First-principles data

PtAlO4 in I41md; DFT (r2SCAN) (remark: may be too low, without LO-TO splitting); high-frequency edge of the phonon DOS 783 cm-1
SrSiO3 in Pna21; DFT (r2SCAN); high-frequency edge of the phonon DOS 1084 cm-1; frequency of the highest longitudinal optical (LO) mode at the Γ point 1084 cm-1; mean phonon frequency 434 cm-1; Debye temperature ΘD based on the mean phonon frequency ⟨ω⟩ 832 K; width of the largest phonon bandgap 147 cm-1; vibrational zero-point energy 80.6 meV atom⁻¹
Ba2MgIrO6 in Fm-3m; DFT (r2SCAN); high-frequency edge of the phonon DOS 745 cm-1; mean phonon frequency 316 cm-1; Debye temperature ΘD based on the mean phonon frequency ⟨ω⟩ 606 K; width of the largest phonon bandgap 94 cm-1; vibrational zero-point energy 58.8 meV atom⁻¹; gravimetric heat capacity at constant volume (298 K) 0.341 J/g·K
InTaO4 in Pnc2; DFT (r2SCAN); high-frequency edge of the phonon DOS 850 cm-1; mean phonon frequency 363 cm-1; Debye temperature ΘD based on the mean phonon frequency ⟨ω⟩ 697 K; width of the largest phonon bandgap 0 cm-1; vibrational zero-point energy 67.6 meV atom⁻¹; gravimetric heat capacity at constant volume (298 K) 0.316 J/g·K